DFT results

We ran DD-PBE0 on HSE06 geometries on the H_i–F_O complex in alpha-quartz SiO2 (P3221) (defect charge +1, electron spin 1/2, point symmetry ~C1) (remark: this charge is never the stable one) and found that its N↑ − N↓ summed over all F atoms is 0.00 electrons, its N↑ − N↓ summed over all H atoms is 0.77 electrons, its N↑ − N↓ summed over all O atoms is 0.21 electrons and its N↑ − N↓ summed over all Si atoms is 0.01 electrons.